Computed values

Compound & Symmetry & Case & Functional & Result \\
\hline
W2ReS4Se2 & Cm & sheet, 2 layers & LDA & near-Fermi-level density of states (DOS, window half-width ≈ 0.2 eV) 0.556 states/eV per atom \\
Y4Zn3Sn & R-3m & (10-10) surface, 4.4 Å film & PBEsol & near-Fermi-level density of states (DOS, window half-width ≈ 0.2 eV) 0.919 states/eV per atom \\
tetragonal Ni$_{2}$TbB$_{2}$C(100) surface & I4/mmm, tetragonal & 5.2 Å thick film & HSE12 & near-Fermi-level density of states (DOS, window half-width ≈ 0.2 eV) 0.289 states/eV per atom; spin polarisation in the vicinity of the Fermi level 10.61 %; max. atomic spin moment m$_{s}$ 6.057 μ_B \\
HfTiGe & P-62m & - & r²SCAN+SOC & near-Fermi-level density of states (DOS, window half-width ≈ 0.2 eV) 0.490 states/eV per atom \\